DFT results

formula	case	method	remark	cell length a [Å]	lattice parameter c [Å]
wurtzite Zn0.67Mg0.33O with Zr on 2.08% of the cation sites and compensating vacancies on 2.08% of the cation sites	stress-free, one quasi-random Zn30Mg16ZrO48 cell	r²SCAN+rVV10	not checked against measurements	3.267	5.078
hexagonal wurtzite ZnO having Na on 4.17% of its cation sites and compensating vacancies on 2.08% of its O sites	relaxed lattice parameters and positions (zero stress), one Zn46Na2O47 SQS, no configurational averaging	PBEsol	not checked against measurements	3.248	5.229